Ta11Al4 in P2/m
functional: DFT (r2SCAN)
Ta 5d electron count per atom (filled states): 4.0
occupied Ta 5d band centre relative to E$_{F}$: -2.01 eV
Al 3p electron count per atom (filled states): 2.4
occupied Al 3p band centre relative to E$_{F}$: -3.21 eV

SrZnIn$_{2}$ in Cmcm
functional: DFT (r2SCAN)
N(E$_{F}$): 0.38 per eV per atom

CuGe$_{2}$P$_{3}$ in Imm2
functional: DFT (r2SCAN)
ε″ (interband, 3 eV): 16
ε″ (interband, 5 eV): 16

LaMgCoAl2 in P4/mmm
functional: DFT (r2SCAN)
Al 3p electron count per atom (filled states): 2.2
occupied Al 3p band centre relative to E$_{F}$: -2.75 eV

SrNiCo$_{2}$F$_{8}$ in P2/m
functional: r2SCAN+U
valence-band hole effective mass at an angle of 4° to the reciprocal axis c*: 17 mₑ

Ba5Ca4 in I4/mmm
functional: DFT (r2SCAN)
cell volume per atom: 55.3 Å³ per atom

K$_{2}$Mn$_{3}$(AsO$_{4}$)$_{3}$ in C2/c
functional: r2SCAN+U
magnetic moment per atom: 0.45 μB/atom

NaSn$_{5}$ in P-42$_{1}$m
functional: DFT (r2SCAN)
free-carrier plasma frequency: 4.33 eV
rms band velocity at the Fermi level: 11.6 ×10⁵ m/s
ρ$_{0λ}$ product: 31.6 ×10⁻¹⁶ Ω m²
ω$_{p}$,min: 0.72 eV
highest plasma frequency ω$_{p}$ in any direction: 5.27 eV
product of bulk resistivity and mean free path (ρ$_{0λ}$) along the optimal axis: 21.5 ×10⁻¹⁶ Ω m²